formula	space group	theory	reflectance at a wavelength of 450 nm [%]	reflectance at a wavelength of 550 nm [%]	reflectance at a wavelength of 633 nm [%]	reflectance at a wavelength of 650 nm [%]
Pd$_2$Ir$_3$La	P6/mmm	r2SCAN	60	67	65	66
BaBiO3	Imma	r2SCAN	15	10	4	3
La$_4$SbTe$_2$S	P2/m	r²SCAN+rVV10	27	24	19	18
Au$_9$Cu$_2$Ba	I4$_1$/amd	r2SCAN	46	58	71	74
Al$_3$Au$_2$IrZr$_3$	P-62m	r2SCAN	49	51	49	49
Sr2MgGeN	P4/mmm	r2SCAN	39	32	31	33
Ta$_3$C	R-3m	r2SCAN	50	48	51	52
Zn$_4$NiTi$_5$	P4/mmm	r2SCAN	51	49	50	50